Computed values

According to r2SCAN molecular dynamics, the recoil ejection of GeCl2 from the surface of chlorine-modified germanium (100) (starting surface: clean, p(2×2) asymmetric dimers, amount added: 12.5 atoms/nm²) (COM kick to GeCl<sub>2</sub> along the outward normal, E<sub>recoil</sub> = 3.313 eV, 2 Ge-Ge bonds to slab, group's Ge at depth 1.46 Å from topmost atom, A<sub>cell</sub> = 1.28 nm², T = 0 K, one run) has a net spin moment inside the atomic spheres of the GeCl<sub>2</sub> at 386.46 fs of 0.03 μ_B, a net spin moment inside the atomic spheres of the GeCl<sub>2</sub> at 493.64 fs of 0.00 μ_B and a net spin moment inside the atomic spheres of the GeCl<sub>2</sub> at 605.27 fs of 0.00 μ_B.